compound & symmetry & system & method & remark & result \\
\hline
SnMnCaO$_4$ & Imma, #74 & +2% [100] uniaxial strain & DFT (PBE) & doubtful & density of states within about 0.4 eV of the Fermi level 0.091 states/eV per atom; spin polarisation near the Fermi level 61.44 % \\
SnSi$_5$C$_3$Ge$_3$ & P3m1, #156 & - & DFT (PBEsol) & - & density of states within about 0.4 eV of the Fermi level 0.142 states/eV per atom \\
Sn$_2$CdAu & P$\bar{3}$m1, #164 & - & r²SCAN+D3(BJ) & - & density of states within about 0.4 eV of the Fermi level 0.343 states/eV per atom \\
α-dicobalt silicide & - & FM ordering & DFT-LDA & - & density of states within about 0.4 eV of the Fermi level 0.998 states/eV per atom; spin polarisation near the Fermi level -14.74 %; largest spin moment on one atom 0.473 μB \\
Ge3Si2C7 & Cm & +1.2% biaxial strain in the (100) plane & DFT (PBE) & - & density of states within about 0.4 eV of the Fermi level 0.181 states/eV per atom; energy relative to the unstrained cell 2.845 meV/atom; mean in-plane stress, positive in tension 3.286 GPa \\
WIr3O8 & C2/m & +1.5% biaxial strain in the (100) plane & DFT (PBEsol) & - & density of states within about 0.4 eV of the Fermi level 0.420 states/eV per atom \\
FeGeSSe & Pmc2$_1$, #26 & - & revPBE & not the ground state & density of states within about 0.4 eV of the Fermi level 0.806 states/eV per atom; spin polarisation near the Fermi level -64.19 %; largest spin moment on one atom 3.101 μB \\
MoW$_2$NbTe$_8$ & P$\bar{6}$m2, #187 & - & r2SCAN meta-GGA & - & density of states within about 0.4 eV of the Fermi level 0.261 states/eV per atom \\
Si$_8$CGe$_7$ & Amm2, #38 & -2% [100] uniaxial strain & DFT (PBEsol) & - & density of states within about 0.4 eV of the Fermi level 0.076 states/eV per atom; energy relative to the unstrained cell 3.463 meV/atom; uniaxial stress, positive in tension -2.854 GPa \\
Sn$_2$CoFe & P6/mmm, #191 & - & DFT (PBEsol) & - & density of states within about 0.4 eV of the Fermi level 0.887 states/eV per atom; spin polarisation near the Fermi level -12.27 %; largest spin moment on one atom 1.976 μB \\
MoV$_2$TiN$_4$ & P3m1, #156 & P3m1-type order, 9% pairs of dissimilar atoms & DFT (PBE) & - & density of states within about 0.4 eV of the Fermi level 0.400 states/eV per atom \\
nickel arsenide (NiAs) & Cmc2$_1$, #36 & - & DFT (PBEsol) & - & density of states within about 0.4 eV of the Fermi level 0.590 states/eV per atom \\
NiCr2Se4 & Fd-3m & - & DFT (PBEsol) & doubtful & density of states within about 0.4 eV of the Fermi level 0.551 states/eV per atom; spin polarisation near the Fermi level 54.40 %; largest spin moment on one atom 2.809 μB \\
In2CO & P4/mmm & - & DFT (PBE) & - & density of states within about 0.4 eV of the Fermi level 0.160 states/eV per atom; energy relative to the R-3m order -52.51 meV/atom \\
MoRu$_{11}$ & Pmm2, #25 & +3% [100] uniaxial strain & DFT (PBE) & - & density of states within about 0.4 eV of the Fermi level 0.881 states/eV per atom; energy relative to the unstrained cell 15.74 meV/atom; uniaxial stress, positive in tension 11.80 GPa \\
iron monoantimonide (FeSb) & Cmcm, #63 & biaxial ε$_∥$ = -0.5%, (001) plane & rSCAN & - & density of states within about 0.4 eV of the Fermi level 0.710 states/eV per atom; largest spin moment on one atom 2.113 μB \\